F-43m BeSe(110)/Cm InGa$_{3}$N$_{4}$(010) [wurtzite (11-20)] interface | r2SCAN+rVV10 with HSE06 band edges | barrier height for holes going from the film to the substrate: 0.09 eV | barrier height for electrons going from the substrate to the film: 1.24 eV
Fm-3m GeTe(100) on P63/mmc BN(0001) | r2SCAN+rVV10 with HSE06 band edges | barrier height for holes going from the film to the substrate: 2.55 eV | barrier height for electrons going from the substrate to the film: -2.69 eV
Fm-3m Mg2Ge(111) on R-3c Fe2O3(0001) | r2SCAN+rVV10 with HSE06 band edges | barrier height for holes going from the film to the substrate: 2.54 eV | barrier height for electrons going from the substrate to the film: -0.48 eV
P-4m2 InGaAs$_{2}$(100) [zincblende (110)]/Pn-3m Cu$_{2}$O(110) interface | r2SCAN+rVV10 with HSE06 band edges | barrier height for holes going from the film to the substrate: 0.45 eV | barrier height for electrons going from the substrate to the film: -0.94 eV
Cmce BaSiN$_{2}$(010)/P-43m Cu$_{3}$NbS$_{4}$(110) interface | r2SCAN+rVV10 with HSE06 band edges | barrier height for holes going from the film to the substrate: 1.14 eV | barrier height for electrons going from the substrate to the film: 2.70 eV
Pm-3m LaAlO3(110) on I41/a BaWO4(101) | r2SCAN+rVV10 with HSE06 band edges | barrier height for holes going from the film to the substrate: 2.23 eV | barrier height for electrons going from the substrate to the film: 0.89 eV